* TiN [Fm-3m, #225], ordered alloy formed by replacing 1 out of every 8 Ti atoms with Mn, neutral Ti7MnN8 cell of symmetry Fm-3m, in tension along [100], other stresses relaxed: DFT (PBEsol) (remark: not checked against measurements; earlier instabilities weren't tested; the pure host has one before its peak) ideal tensile strength (ITS, first local maximum in true stress) 30.2 GPa, engineering strain at the peak of the tensile stress–strain curve 16.2 %, change in ideal tensile strength relative to the pure host -15.1 %
* oxygen vacancy close to the interface between amorphous Al<sub>2</sub>O<sub>3</sub> and (-201) β-Ga<sub>2</sub>O<sub>3</sub>, 3.3 Å into the β-Ga2O3 from interface 1, total charge +2, reaction: H in the O vacancy + H on a nearby anion → the vacancy + H2: HISS + transition-state theory with a kT/h prefactor (remark: one path at one site in one model; not checked against measurements) log₁₀ of the forward reaction rate (s⁻¹) including zero-point energy at 125 °C -7.3, log₁₀ of the forward reaction rate (s⁻¹) including zero-point energy at 400 °C 1.2, log10(k<sub>reverse</sub> [s⁻¹]) at 125 °C, incl. ZPE 0.6, log10(k<sub>reverse</sub> [s⁻¹]) at 400 °C, incl. ZPE 5.9
* reaction H2* → 2 H* on Al-terminated RuAl(100) precovered with 3.7 N(CH3)2 per nm², 1.07 nm² cell: harmonic transition-state theory on r2SCAN+rVV10//rev-vdW-DF2 (remark: the same calculation in rev-vdW-DF2 missed its lab check on clean surfaces' barriers; the layer has a lower arrangement that the search missed; counts from the reactant's rearranged layer) log10(k<sub>rev</sub>/s⁻¹) at 300 °C, per site at unit coverages -0.7, log10 of the reactive sticking coefficient at 300 °C, neglecting site blocking by the layer -9.1
* rhenium diffusion along the (10-12)[1-210] symmetric tilt grain boundary in hexagonal close-packed ruthenium: RPBE (remark: the same calculation in r2SCAN missed its lab check) E<sub>m</sub> of the substitutional Re–Ru vacancy pair along [1-210] 2.10 eV, E<sub>m</sub> of the substitutional Re–Ru vacancy pair along [10-1-1] 2.52 eV
* Si at the Σ9 (114)[1-10] symmetric tilt grain boundary in fcc Rh, substituting for Rh, 3.26 solute atoms per nm²: r2SCAN + Landauer transport (remark: this method missed its lab check on pure metals' clean boundaries; may not be converged) added area-specific resistance vs. the undoped boundary 0.051 fΩ m², resistance–area product (RA) 0.460 fΩ m², mean electron reflectance 52.2 %, Landauer conductance per unit cross-sectional area 1.133 ×10¹⁵ S/m²
* Ge [Fd-3m, #227], ordered alloy formed by replacing 1 out of every 16 Ge atoms with Sn, neutral Ge15Sn cell of symmetry F-43m, in shear on (111) along [11-2], other stresses relaxed: RPBE τ<sub>true</sub> at shear strain γ = 21% 4.44 GPa, τ<sub>true</sub> at shear strain γ = 22.8% 4.45 GPa, τ<sub>true</sub> at shear strain γ = 24.5% 4.44 GPa, τ<sub>true</sub> at shear strain γ = 28% 4.41 GPa, τ<sub>true</sub> at shear strain γ = 31.5% 4.43 GPa, τ<sub>true</sub> at shear strain γ = 35% 4.27 GPa
* amorphous oxide with a metal composition of In:Ga:Zn = 3:2:1, O atom (bonded to 2 In and 2 Ga; 3.52 Å from the defect) at interstitial H (charge -1; as a hydroxyl; nearest metals Ga at 2.6 Å, In at 2.7 Å, In at 2.8 Å, In at 3.0 Å and In at 3.4 Å): HSE06 on r2SCAN geometries (remark: such values missed their lab check; a learned potential made the glass; it may ionize in a larger cell; metals trap two of the electrons, and in HSE06 such forms are almost never as stable as charge +1) ¹⁷O NMR quadrupolar coupling parameter C_Q -2.37 MHz
* unsaturated bond on a Ge atom bonded to three O atoms, close to the interface of GeO<sub>2</sub> on Ge(001), 3.7 Å into the amorphous GeO2 from interface 2, total charge 0, reaction: Ge• + H2O → Ge-OH + H: RPBE + transition-state theory with a kT/h prefactor (remark: one path at one site in one model; the released atom ends up bonded, not free; the reactants have a lower arrangement; not checked against measurements) log₁₀ of the forward reaction rate (s⁻¹) including zero-point energy at 125 °C -6.2, log₁₀ of the forward reaction rate (s⁻¹) including zero-point energy at 400 °C 1.8